Crystal & Symmetry & Theory & Spectral reflectance R(λ) at 450 nm [%] & Spectral reflectance R(λ) at 550 nm [%] & Spectral reflectance R(λ) at 633 nm [%] & Spectral reflectance R(λ) at 650 nm [%] \\
\hline
Ba₂ScMg₂Bi₄ & No. 12 & r²SCAN+rVV10 & 44 & 40 & 38 & 39 \\
Chevrel-phase TlMo₆Se₈ & - & r2SCAN & 39 & 43 & 37 & 37 \\
La₃Mg₂Au₃Sn & No. 38 & r2SCAN & 53 & 58 & 57 & 57 \\
Nb₅Cu & No. 65 & r2SCAN & 57 & 62 & 67 & 68 \\
Pd5Zn2Al & Pbam & r2SCAN & 58 & 62 & 66 & 67 \\
PdAg₄ & No. 12 & r2SCAN & 58 & 57 & 65 & 67 \\
TiVB₂ & No. 38 & r2SCAN & 46 & 46 & 50 & 51 \\
NbFeAl2 & P4/mmm & r2SCAN & 50 & 48 & 51 & 50 \\
TaFe₂Ru & No. 99 & r2SCAN & 56 & 58 & 60 & 60 \\
Eu5In2Sb6 & Pbam & r²SCAN+rVV10 & 43 & 40 & 37 & 37 \\
YZrP₂ & No. 123 & r2SCAN & 36 & 33 & 32 & 32 \\
BiMn₆O₈(PO₄) & No. 216 & r²SCAN+U & 15 & 20 & 16 & 15 \\